DFT results

Compound & Symmetry & System & Theory & Remark & CBM effective mass [m0] \\
\hline
C10H10F6ClN2P & C2/m & - & rVV10 & doubtful & 3.72 \\
InGaS3 & No. 160 & - & optB88-vdW & doubtful: the gap is so narrow that the bands may be inverted & 0.23 \\
Mg2Sc2O5 & No. 194 & - & SCAN & - & 0.78 \\
Na5AgAs2S8 & No. 6 & ε = +1.5% along [010], all other strain components zero & DFT (PBEsol) & - & 0.38 \\
Mg4ZnSe5 & No. 160 & - & r2SCAN meta-GGA & - & 0.20 \\
C34H16 & P21/c & -2.25% biaxial strain in the (001) plane, other dimensions held & r2SCAN+rVV10 & - & 1.10 \\
SnSi4C5 & P3m1 & - & r2SCAN meta-GGA & - & 0.36 \\
TiSSe & I212121 & +2% uniaxial strain along [010], other dimensions held & WC & - & 1.33 \\
C8H18N2S4 & No. 12 & - & DFT-LDA & - & 1.58 \\
MgCd6ZnS8 & No. 111 & external pressure of 2 GPa & TM & - & 0.17 \\
C13H10N4O5 & C2 & - & r2SCAN+D3(BJ)-ATM & doubtful & 3.63 \\
Mg2CdZn4O7 & No. 160 & under uniaxial strain of -3% in the [0001] direction & r2SCAN meta-GGA & - & 0.24 \\